DFT results

## CuZnS2 in No. 160
r2SCAN results
V/N: 18 Å^3/atom